Computed values

Task: estimate the EAM (force field) result for TiCo6Pt5 (space group Cmmm) (remark: without LO-TO splitting).
Answer: highest zone-center phonon 294 cm⁻¹

Q: What does PET-OMAD-S (machine-learned potential) give for Na4HClBr2 (space group P2/m) (remark: without LO-TO splitting)?
A: The highest zone-center phonon is 489 cm⁻¹.

Q: What does r²SCAN give for Ga3PAs2 (space group I-4m2) (remark: without LO-TO splitting)?
A: The highest zone-center phonon is 356 cm⁻¹.

Task: estimate the SevenNet-l3i5 (machine-learned potential) result for Hf4Fe3Rh (space group Pmmm) (remark: without LO-TO splitting).
Answer: highest zone-center phonon 188 cm⁻¹

Task: estimate the PET-OMat-S (machine-learned potential) result for Hg2CdMgTe4 (space group P3m1) (remark: without LO-TO splitting).
Answer: highest zone-center phonon 244 cm⁻¹

Q: What does r2SCAN+D3(BJ) give for C4H9Cl2F3O3PSSb (space group P21/c) (remark: without LO-TO splitting)?
A: The highest zone-center phonon is 3182 cm⁻¹.

Q: What does GGA-PBEsol give for FeRh2Ag (space group P4/mmm) (remark: not the ground state; without LO-TO splitting)?
A: The highest zone-center phonon is 278 cm⁻¹.

Q: What does MACE-MPA-0 (machine-learned potential) give for Ti7PdGe4 (space group P-3m1) (remark: without LO-TO splitting)?
A: The highest zone-center phonon is 276 cm⁻¹.

Q: What does GGA-PBEsol give for LaVSe4 (space group I41/a) (remark: without LO-TO splitting)?
A: The highest zone-center phonon is 359 cm⁻¹.

Task: estimate the PET-OMat-S (machine-learned potential) result for Na2ZnSiTe4 (space group I-4) (remark: without LO-TO splitting).
Answer: highest zone-center phonon 339 cm⁻¹

Task: estimate the MACE-MPA-0 (machine-learned potential) result for Y4Ta3NbO16 (space group C2) (remark: without LO-TO splitting).
Answer: highest zone-center phonon 771 cm⁻¹

Task: estimate the PET-OMat-S (machine-learned potential) result for GaPd3AuNi (space group P-6m2) (remark: without LO-TO splitting).
Answer: highest zone-center phonon 232 cm⁻¹

Task: estimate the GGA-PBEsol result for BaAuSn (space group Pmmm) (remark: without LO-TO splitting).
Answer: highest zone-center phonon 153 cm⁻¹

Task: estimate the PET-OMAD-S (machine-learned potential) result for Ti4MgSiC2 (space group P-6m2) (remark: without LO-TO splitting).
Answer: highest zone-center phonon 661 cm⁻¹

Q: What does SevenNet-0 (machine-learned potential) give for SnAuNi4 (space group C2/m) (remark: without LO-TO splitting)?
A: The highest zone-center phonon is 217 cm⁻¹.

Q: What does SevenNet-l3i5 (machine-learned potential) give for YSe (space group Pm-3m) (remark: without LO-TO splitting)?
A: The highest zone-center phonon is 67 cm⁻¹.